Calculated properties

## B4 magnesium oxide (10$\bar{1}$0) surface, 8.6 Å film
DFT-PBE results
VBM depth below vacuum: 5.25 eV
lab value: MgO (Fm-3m): ionisation energy = 9.1 eV (UPS)

## WSSe in P-3m1, sheet, 2 layers
PBE+D3(BJ) results
VBM depth below vacuum: 4.48 eV

## rock-salt yttrium nitride (001) surface in Fm$\bar{3}$m, 9.8 Å film
DFT (LDA) results
VBM depth below vacuum: 3.52 eV

## monoclinic ZrHf$_{2}$S$_{6}$ in C2/m, two-dimensional (2D) nanosheet, 2 layers
HSE06@PBE results
VBM depth below vacuum: 6.88 eV

## rhombohedral ordered AlP$_{0.6}$As$_{0.4}$ (11$\bar{2}$0) surface in R3m, 5.9 Å film
PBE+D3(BJ) results
VBM depth below vacuum: 5.45 eV

## monoclinic ordered Hf$_{0.5}$Ti$_{0.5}$O$_{2}$ (001) surface in P2/c, 7.6 Å film
DFT-PBE results
VBM depth below vacuum: 5.98 eV

## monoclinic Bi$_{3}$SbSeTe$_{5}$ in Cm, two-dimensional (2D) nanosheet, 2 layers
optB88-vdW results
remark: doubtful
VBM depth below vacuum: 4.91 eV

## MgZnSe2 in P3m1, (11-20) surface, 6.2 Å film
HSE06@PBE results
VBM depth below vacuum: 6.64 eV

## monoclinic ordered W$_{0.5}$Mo$_{0.5}$S$_{1.5}$Se$_{0.5}$ in Pm, two-dimensional (2D) nanosheet, 3 layers
HSEsol results
remark: doubtful
VBM depth below vacuum: 6.06 eV

## BC8 tin (110) surface, 8.4 Å film, hydrogen-capped
vdW-DF2 results
VBM depth below vacuum: 4.73 eV

## zinc-blende cadmium sulfide (110) surface in F$\bar{4}$3m, 10.3 Å film
DFT-PBE results
VBM depth below vacuum: 5.92 eV
lab value: CdS (phase not stated): ionisation energy = 6.7 eV (single crystal, (110) face, 1x1 surface)

## AlN, (11-20) film, about 8 Å thick
vdW-DF-cx results
VBM depth below vacuum: 5.72 eV

## 1T-platinum diselenide in P$\bar{3}$m1, two-dimensional (2D) nanosheet, 2 layers
rev-vdW-DF2 results
VBM depth below vacuum: 5.14 eV

## trigonal Sr$_{2}$PH (11$\bar{2}$0) surface in P3m1, 8.8 Å film
r2SCAN+D3(BJ) results
VBM depth below vacuum: 3.34 eV

## monoclinic ordered GeS$_{0.5}$Te$_{0.5}$ (010) surface in Cm, 8.1 Å film
revPBE results
VBM depth below vacuum: 4.82 eV

## Janus SnSSe in P3m1, two-dimensional (2D) nanosheet, 2 layers
DFT (LDA) results
remark: doubtful
VBM depth below vacuum: 6.07 eV